Calculated properties

crystal  system  method  remark  result
non-crystalline Al$_2$O$_3$ with 7.2 surface OH groups per square nanometer  reaction [C6H4N3]* + MoO2Cl2 → Cl* + [C6H4N3]MoO2Cl at a full inhibitor layer of benzotriazole (bound by benzotriazole + OH* → C6H4N3* + H2O; 3.6 per nm²), less one molecule per cell,, simulation cell cross-section 1.11 nm²  rev-vdW-DF2//r²SCAN+rVV10  not checked against measurements; from a constrained structure, not a true saddle; one patch of a glass that a learned potential made; the slab has a lower form  energy of the transition state with respect to the separated reactants 0.56 eV; activation energy E$_a$ referenced to the adsorbed state 1.75 eV
clean Ru(0001) surface  reaction Ru(EtCp)2 → C14H17Ru* + H* (by C-H scission; Ru(EtCp)2 = bis(ethylcyclopentadienyl)ruthenium) at a full inhibitor layer of diethyl disulfide (bound by Et2S2 → 2 C2H5S*; 2.5 per nm²), simulation cell cross-section 1.57 nm²  r²SCAN+rVV10  not checked against measurements; an unconfirmed saddle; the inhibitors move aside, over an unknown barrier  energy of the transition state with respect to the separated reactants 0.40 eV; activation energy E$_a$ referenced to the adsorbed state 1.01 eV; change in transition-state energy due to the inhibitor (inhibited − uninhibited, most favorable site on each) 2.70 eV
Si$_{0.5}$Ge$_{0.5}$(100)-(2×1) slab with one H adsorbed on each atom of the surface dimers  reaction Si-H* + GeH4 → Si-GeH3* + H2, simulation cell cross-section 1.22 nm²  ωB97M-V//r²SCAN+rVV10 with a CCSD(T) cluster correction  r2SCAN+rVV10 missed its lab check on barriers; one random arrangement of the alloy; other bonds change too  energy of the transition state with respect to the separated reactants 2.50 eV
amorphous SiO2 with 4.1 OH per nm²  reaction O-H* + RuCp2 → O-Ru(C5H5)* + CpH (RuCp2 = bis(cyclopentadienyl)ruthenium) at a full inhibitor layer of (dimethylamino)trimethylsilane (bound by SiMe3(NMe2) + H* → SiC3H9* + C2H7N; 2.8 per nm²), 1.45 nm² cell  rev-vdW-DF2//r²SCAN+rVV10  not checked against measurements; one patch of a glass that a learned potential made; the slab has a lower form  energy of the transition state with respect to the separated reactants 3.49 eV; activation energy E$_a$ referenced to the adsorbed state 3.93 eV; change in transition-state energy due to the inhibitor (inhibited − uninhibited, most favorable site on each) 2.84 eV; adsorbed-product state energy with respect to the isolated reactants 2.61 eV; energy of the separated products relative to the separated reactants 2.30 eV
a-La$_2$Si$_2$O$_7$  reaction La-O + H2O → La-OH + H-O of one molecule with one La-O bond, mean of representative bonds, n = 3  r²SCAN+rVV10  barely checked against measurements; a learned potential made the glass; probably about 0.2 eV too low, to judge by coupled cluster on molecules; the search is unsure in glasses with a metal; many such bonds gave no path; at some sites the attacked bond doesn't fully break; at some sites a higher saddle may lie on the way  energy of the transition state with respect to the separated reactants (free molecule and glass) 0.22 eV
clean Cu(111) surface  reaction [C4H9S]* + CoCp2 → C5H5* + [C4H9S]Co(C5H5) (CoCp2 = bis(cyclopentadienyl)cobalt) at a full inhibitor layer of butanethiol (bound by BuSH → C4H9S* + ½ H2; 6.1 per nm²), less one molecule per cell,, simulation cell cross-section 1.48 nm²  r²SCAN+rVV10  not checked against measurements; a lower path may exist; an inhibitor lifts off the surface, over an unknown barrier; an unconfirmed saddle  energy of the transition state with respect to the separated reactants 1.84 eV; activation energy E$_a$ referenced to the adsorbed state 2.46 eV
clean W(110) surface  reaction [C2H3O2]* + MoOF4 → F* + [C2H3O2]MoOF3* at a full inhibitor layer of acetic acid (bound by AcOH → C2H3O2* + ½ H2; 7.4 per nm²), simulation cell cross-section 1.48 nm²  rev-vdW-DF2//r²SCAN+rVV10  not checked against measurements; a higher saddle may lie on the way; from a constrained structure, not a true saddle  energy of the transition state with respect to the separated reactants 1.29 eV
amorphous TiO2 with 4.1 OH per nm²  reaction [C5H13O2Si]* + Ru(tmm)(CO)3 → [C5H13O2Si]Ru(tmm)(CO)2* + CO (Ru(tmm)(CO)3 = tricarbonyl(trimethylenemethane)ruthenium) at a full inhibitor layer of trimethoxy(propyl)silane (bound by Si(nPr)(OMe)3 + H* → SiC5H13O2* + CH4O; 2.0 per nm²), 1.46 nm² cell  r²SCAN+rVV10  not checked against measurements; an unconfirmed saddle; one patch of a glass that a learned potential made  energy of the transition state with respect to the separated reactants 1.05 eV; activation energy E$_a$ referenced to the adsorbed state 1.71 eV
amorphous SiCN:H with a hydrogen content of 39 at.% (simulation cell Si$_{36}$N$_{22}$C$_{28}$H$_{54}$)  reaction Si-CH3 + CH3OH → Si-OCH3 + CH4 of one molecule with one Si-CH3 bond, representative scissile bond of 1.87 Å, attacked Si center bearing 1 N and 3 C, departing C bearing 3 H and 1 Si, angled 111°, 111° and 112° from that bond  r²SCAN on r²SCAN+rVV10 geometries  barely checked against measurements; the glass is a bond-switching model; probably about 0.2 eV too low, to judge by coupled cluster on molecules  energy of the transition state with respect to the separated reactants (free molecule and glass) 2.14 eV; activation barrier ΔE‡ referenced to the molecule's most stable precursor state at the bond 2.40 eV
clean Pt(111) surface  reaction Hf(NMe2)4 → Hf(NMe2)3* + NMe2* (Hf(NMe2)4 = tetrakis(dimethylamido)hafnium) at a full inhibitor layer of butanethiol (bound by BuSH → C4H9S* + ½ H2; 5.4 per nm²), less one molecule per cell,, simulation cell cross-section 1.67 nm²  rev-vdW-DF2//r²SCAN+rVV10  not checked against measurements; a surface atom is drawn up, over an unknown barrier; an unconfirmed saddle; the inhibitors move aside, over an unknown barrier  energy of the transition state with respect to the separated reactants 2.24 eV; activation energy E$_a$ referenced to the adsorbed state 2.93 eV; change in transition-state energy due to the inhibitor (inhibited − uninhibited, most favorable site on each) 4.80 eV
non-crystalline HfO$_2$ with 6.7 surface OH groups per square nanometer  reaction [C6H5N]H* + Hf(NMe2)4 → [C6H5N]Hf(NMe2)3* + HNMe2 (Hf(NMe2)4 = tetrakis(dimethylamido)hafnium) at a full inhibitor layer of aniline (bound by aniline + OH* → C6H6N* + H2O; 4.2 per nm²), simulation cell cross-section 1.19 nm²  optB88-vdW//r²SCAN+rVV10  not checked against measurements; a higher saddle may lie on the way; an unconfirmed saddle; one patch of a glass that a learned potential made  energy of the transition state with respect to the separated reactants 0.80 eV; activation energy E$_a$ referenced to the adsorbed state 1.77 eV
fluorosilicate glass (SiOF) with 7% F (modelled as Si36F8O68)  reaction Si-O + H2O → Si-OH + H-O of one molecule with one Si-O bond, at one 1.62 Å bond picked as typical, with the attacked Si bonded to 4 O, and the leaving O to 2 Si at an angle of 150° to the bond  r²SCAN+rVV10  barely checked against measurements; the glass is a bond-switching model; probably about 0.2 eV too low, to judge by coupled cluster on molecules  energy of the transition state with respect to the separated reactants (free molecule and glass) 1.28 eV; activation barrier ΔE‡ referenced to the molecule's most stable precursor state at the bond 1.78 eV